DFT results

Task: estimate the r²SCAN result for Zr<sub>2</sub>AgAuZn<sub>4</sub> intermetallic (Amm2).
Answer: unit cell dimension a 4.376 angstrom, cell parameter along the b axis 6.368 angstrom, length of lattice vector c 9.736 angstrom, mass density 9.166 g/cm3 and mean NN distance 2.731 angstrom

Q: What does r²SCAN give for CaCdO<sub>6</sub>SZn (R3) (remark: doubtful)?
A: The m<sub>h</sub>* (harmonic average over directions) is 6.826 m0.

Q: What does HSE give for Nb<sub>2</sub>Mn intermetallic (P-3m1)?
A: The calculated band gap E<sub>g</sub> is 0.00 eV.

Task: estimate the HSE06+D3(BJ) result for C18H8N4S2 (C2/m) (remark: doubtful).
Answer: m<sub>h</sub>* (harmonic average over directions) 1.682 m0

Q: What does HSE give for the potassium bismuth niobium oxide KBi<sub>2</sub>NbO<sub>6</sub> (C2/m)?
A: The calculated direct band gap is 4.284 eV.

Task: estimate the HSE result for AsBa<sub>2</sub>Cu<sub>2</sub>F<sub>2</sub>Sb (P4mm) (+1.2% equibiaxial strain in (001)).
Answer: density of electronic states g(E) within roughly 0.2 eV on either side of the Fermi level 0.244 states/eV per atom

Task: estimate the GGA-PBEsol result for Li2Ta2SeTe3 (P3m1) (at 4 GPa).
Answer: unit cell dimension a 3.582 angstrom, length of lattice vector c 14.18 angstrom, mass density 8.826 g/cm3 and mean NN distance 2.692 angstrom

Q: What does GGA-PBEsol give for CFe<sub>2</sub>SnW (P4/mmm) (fixed Fe<sub>2</sub>CrCSn cell)?
A: The density of electronic states g(E) within roughly 0.2 eV on either side of the Fermi level is 0.733 states/eV per atom, the spin polarisation near the Fermi level is -12.44 %, the Hill-averaged shear modulus G<sub>H</sub> is 141.5 GPa, the Young's modulus (Voigt–Reuss–Hill average) is 369.4 GPa, the stiffness matrix element C11 is 467.9 GPa and the stiffness matrix element C12 is 177.5 GPa.

Task: estimate the GGA-PBEsol result for GeO<sub>4</sub>W (Pnna) (-2% equibiaxial strain in (001)).
Answer: atomic volume 12.7 Å3/atom

Q: What does mBEEF give for the vanadium cobalt nickel silicide V<sub>2</sub>CoNiSi<sub>2</sub> (P-4m2) (remark: doubtful: it includes the strain energy of another functional's geometry)?
A: The formation enthalpy is -0.42 eV per atom.

Q: What does GGA-PBEsol give for double perovskite Ba<sub>2</sub>CuO<sub>6</sub>Os (-4.5% equibiaxial strain in (001))?
A: The magnetic moment is 0.12 Bohr magnetons per atom.

Task: estimate the GGA-PBEsol result for AsCa<sub>2</sub>N<sub>3</sub> (Cmc2<sub>1</sub>).
Answer: calculated direct band gap 2.662 eV